Na2NdPd2 in P4/mbm, No. 127
functional: r²SCAN
modulus of elasticity in shear: 10 GPa
Young modulus: 27 GPa

ThCoGe2 in Immm
functional: r²SCAN
modulus of elasticity in shear: 63 GPa
Young modulus: 163 GPa

Cs2SnTe4 in P-1, No. 2
functional: r2SCAN+rVV10
modulus of elasticity in shear: 5 GPa
Young modulus: 13 GPa

Ca3Pd2 in R-3
functional: r²SCAN
modulus of elasticity in shear: 19.4 GPa
Young modulus: 50.4 GPa